First-principles data

tetragonal barium titanate, shear strain of +5.4% between the [100] and [001] directions
functional: MN15
onset energy of strong light absorption (abs. coeff. 10/μm): 6.053 eV
R at 589 nm: 12.49 %
real refractive index (589 nm): 2.093
Im(ñ) at 589 nm: 0.000
real refractive index (193 nm): 2.922
Im(ñ) at 193 nm: 0.450
measured: unstrained BaTiO3 (P4mm): refractive index 2.4 (average)

scandium indium nitride Sc4In3N7 [#139], at 3 GPa
functional: r2SCAN
onset energy of strong light absorption (abs. coeff. 10/μm): 3.016 eV
R at 589 nm: 27.57 %
real refractive index (589 nm): 3.192
Im(ñ) at 589 nm: 0.238
real refractive index (193 nm): 2.297
Im(ñ) at 193 nm: 1.618